DFT results

r²SCAN gives Ca₂VN₃ in C2/c, no. 15 a largest ωLO among the polar modes of 965 cm⁻¹. HSE06 + SOC gives BiIn2Te4 in P4/nnc a ratio of electrical conductivity to relaxation time at 600 K without doping of 0.00015 ×10¹⁸ per Ω m s and a ratio of electrical conductivity to relaxation time at 900 K without doping of 0.0085 ×10¹⁸ per Ω m s. r2SCAN+rVV10 gives RbErZnTe₃ in Cmcm, no. 63 (absolute temperature 300 K) an intragranular κ_lat along the a axis (grain size 100 nm) of 1.6 W/m-K, a b-axis lattice thermal conductivity of a single 100 nm grain of 0.34 W/m-K and an intragrain lattice thermal conductivity along c for a grain size of 100 nm of 0.96 W/m-K. r2SCAN+U and HSE06 gives NiGeO₂ in P1, no. 1 (remark: signs depend on the cell's orientation) a piezoelectric stress coefficient e11 of -0.04 C/m², a piezoelectric stress coefficient e12 of 1.16 C/m², a piezoelectric stress coefficient e13 of 1.36 C/m², a piezoelectric stress coefficient e14 of 0.14 C/m², a piezoelectric stress coefficient e15 of 0.68 C/m² and a piezoelectric stress coefficient e16 of 0.02 C/m². r²SCAN gives Ag2SiTe3 in Cmc21 a refractive index for light polarized along the a axis of 3.122, a refractive index nb (E ∥ b) of 3.090 and a n (E ∥ c) of 3.350. r2SCAN + SOC gives free holes in BaLa₂Se₄ in I4̄2d, no. 122 a S at carrier concentration 1e+18 cm⁻³ and T = 300 K of 531 μV K⁻¹, a S at carrier concentration 1e+19 cm⁻³ and T = 300 K of 340 μV K⁻¹, a S at carrier concentration 1e+20 cm⁻³ and T = 300 K of 191 μV K⁻¹ and a S at carrier concentration 1e+21 cm⁻³ and T = 300 K of 86 μV K⁻¹. r2SCAN+rVV10 predicts that K₃NdAs₂S₈ in C2/c, no. 15 has an rms vibrational amplitude of potassium along a single axis at T = 298 K of 0.222 angstrom, an rms vibrational amplitude of neodymium along a single axis at T = 298 K of 0.118 angstrom, an rms vibrational amplitude of arsenic along a single axis at T = 298 K of 0.125 angstrom and an rms vibrational amplitude of sulfur along a single axis at T = 298 K of 0.147 angstrom. PBEsol + SOC gives Hf₂C in Fd3̄m, no. 227 a ħω_p of 2.9 eV, an rms Fermi velocity √⟨v_F²⟩ of 0.41 ×10⁶ m/s, a N_↑(EF) + N_↓(EF) of 0.32 per eV per atom, a λe-ph of 0.16, an electron-phonon coupling parameter for transport of 0.19 and a phonon energy at which the cumulative transport electron-phonon coupling reaches half its total of 18 meV.